DFT results

## Ta2BaAs2O11 (space group R-3m, No. 166), +3% shear strain between [1-100] and [11-20]
SevenNet-l3i5 (machine-learned potential) results
strain energy: 2.289 meV atom⁻¹
τ: 1.504 GPa

## α-Zn3P2 (space group P42/nmc), +1.2% uniaxial strain along [001]
PBEsol results
strain energy: 0.562 meV atom⁻¹
σ_uniaxial (tensile > 0): 1.070 GPa

## Al2Ga3As5 (space group I-4m2, No. 119), +1.5% uniaxial strain along [100]
GFN1-xTB (tight binding) results
strain energy: 1.171 meV atom⁻¹
σ_uniaxial (tensile > 0): 1.069 GPa

## InIr2Y (space group P6_3/mmc, No. 194), +1.5% uniaxial strain along [1-100]
PBEsol results
strain energy: 1.207 meV atom⁻¹
σ_uniaxial (tensile > 0): 1.365 GPa

## Ni3W (space group P6_3/mmc, No. 194), +3.6% biaxial strain in the (11-20) plane, other dimensions held
MEAM (force field) results
strain energy: 57.36 meV atom⁻¹
average in-plane normal stress (+ tensile, − compressive): 19.80 GPa

## Bi3SbSe2Te4 (space group Pm, No. 6), +2% biaxial strain in the (010) plane
rev-vdW-DF2 results
strain energy: 4.727 meV atom⁻¹
average in-plane normal stress (+ tensile, − compressive): 1.118 GPa

## AgScInAl (space group Pmmm), +1.5% uniaxial strain along [010]
MACE-MPA-0 (machine-learned potential) results
strain energy: 0.941 meV atom⁻¹
σ_uniaxial (tensile > 0): 1.031 GPa

## AlGa4Sb5 (space group Cm, No. 8), +1.6% biaxial strain in the (11-20) plane, other dimensions held
PET-MAD-S 1.6 (machine-learned potential) results
strain energy: 5.350 meV atom⁻¹
average in-plane normal stress (+ tensile, − compressive): 1.772 GPa

## B20 CrGe (space group P2_13, No. 198), +0.75% uniaxial strain along [111]
SevenNet-l3i5 (machine-learned potential) results
strain energy: 0.427 meV atom⁻¹
σ_uniaxial (tensile > 0): 1.352 GPa

## Sn2Pb3MgS6 (space group P3m1, No. 156), -1.5% biaxial strain in the (0001) plane
PBEsol results
strain energy: 2.818 meV atom⁻¹
average in-plane normal stress (+ tensile, − compressive): -1.198 GPa

## rhombohedral AlLaO3, +1.2% shear strain between [1-100] and [11-20]
PBEsol results
strain energy: 0.332 meV atom⁻¹
τ: 1.046 GPa

## wolframite NbInO4, +1% uniaxial strain along [010]
PET-OMat-S (machine-learned potential) results
strain energy: 0.570 meV atom⁻¹
σ_uniaxial (tensile > 0): 1.424 GPa

## FeCo2Ga (space group Fm-3m), -1.6% biaxial strain in the (001) plane
PET-OMat-S (machine-learned potential) results
strain energy: 3.717 meV atom⁻¹
average in-plane normal stress (+ tensile, − compressive): -3.084 GPa

## KC2N2I (space group C2/m, No. 12), +2% uniaxial strain along [010], other dimensions held
PET-OMat-S+D3(BJ) (machine-learned potential) results
strain energy: 0.569 meV atom⁻¹
σ_uniaxial (tensile > 0): 0.303 GPa

## Co3PdNi4 (space group C2/m), +1% biaxial strain in the (100) plane
EAM (force field) results
strain energy: 1.141 meV atom⁻¹
average in-plane normal stress (+ tensile, − compressive): 1.538 GPa

## TiAgCu3Te4 (space group I222, No. 23), -2.4% biaxial strain in the (001) plane, other dimensions held
PET-OMAD-S (machine-learned potential) results
strain energy: 11.32 meV atom⁻¹
average in-plane normal stress (+ tensile, − compressive): -3.323 GPa

## Ta2Ba3NaO9 (space group P-3m1, No. 164), +5.4% shear strain between [1-100] and [11-20]
CHGNet 0.3.0 (machine-learned potential) results
strain energy: 5.505 meV atom⁻¹
τ: 2.164 GPa

## AgF2H (space group R-3m, No. 166), -1% biaxial strain in the (0001) plane
PBEsol results
strain energy: 0.363 meV atom⁻¹
average in-plane normal stress (+ tensile, − compressive): -0.179 GPa

## AuZnRbTe2 (space group Cmme, No. 67), +1.2% biaxial strain in the (010) plane
CHGNet 0.3.0 (machine-learned potential) results
strain energy: 0.610 meV atom⁻¹
average in-plane normal stress (+ tensile, − compressive): 0.208 GPa

## C10H8N2 (space group P2_1/c, No. 14), +3% uniaxial strain along [001]
rVV10 results
strain energy: 0.199 meV atom⁻¹
σ_uniaxial (tensile > 0): 0.247 GPa

## SnS2 (space group R-3m, No. 166), +2.4% uniaxial strain along [1-100]
rev-vdW-DF2 results
strain energy: 4.249 meV atom⁻¹
σ_uniaxial (tensile > 0): 2.459 GPa

## Sn3Pt2 (space group P2_1/m, No. 11), -1.5% biaxial strain in the (010) plane
CHGNet 0.3.0 (machine-learned potential) results
strain energy: 0.722 meV atom⁻¹
average in-plane normal stress (+ tensile, − compressive): -0.351 GPa

## TiHfCa2O6 (space group I4/m, No. 87), +2.4% uniaxial strain along [100]
SevenNet-0 (machine-learned potential) results
strain energy: 4.098 meV atom⁻¹
σ_uniaxial (tensile > 0): 4.469 GPa

## RhAuGeS4 (space group Imma, No. 74), -1.5% biaxial strain in the (100) plane
PET-OMat-S (machine-learned potential) results
strain energy: 4.448 meV atom⁻¹
average in-plane normal stress (+ tensile, − compressive): -2.442 GPa